Calculated properties

Q: What does vdW-DF3-opt2 give for Al<sub>5</sub>NiCo<sub>2</sub> (I4mm) (+2.4% [100] uniaxial strain)?
A: The V/N is 13 Å³ per atom.

Task: estimate the DFT (PBEsol) result for Mo<sub>8</sub>V (I4/mmm) (biaxial ε<sub>∥</sub> = +1.6%, (001) plane).
Answer: V/N 15 Å³ per atom

Task: estimate the DFT (r2SCAN) result for Ni<sub>4</sub>PdPtFe<sub>2</sub> (P4/mmm).
Answer: V/N 12 Å³ per atom

Q: What does PET-OMat-S (machine-learned potential) give for ZnPt<sub>5</sub>Co<sub>4</sub> (P4/mmm)?
A: The V/N is 14 Å³ per atom.